Task: estimate the r2SCAN shifted to the HSE06 gap result for MoAgSbO<sub>6</sub> (P-31c, No. 163).
Answer: long-wavelength limit of the optical refractive index n<sub>∞</sub> 2.45, electronic contribution to the dielectric constant 6.01, refractive index n (λ = 589 nm) 2.96, long-wavelength birefringence 0.128, double refraction for 589 nm light 0.137 and direct absorption edge (α = 1 μm⁻¹) 1.73 eV

Q: What does r2SCAN give for Ti<sub>8</sub>GeSi<sub>7</sub> (P-1, No. 2) (remark: metallic, and in good metals electrons carry most of the heat)?
A: The B/G is 1.50, the longitudinal wave velocity is 7.96 km/s, the transverse elastic wave velocity v<sub>t</sub> is 4.73 km/s, the Debye-averaged speed of sound is 5.24 km/s, the Debye temperature θ<sub>D</sub> is 634 K and the minimal lattice thermal conductivity (k<sub>min</sub>) is 1.6 W/(m K).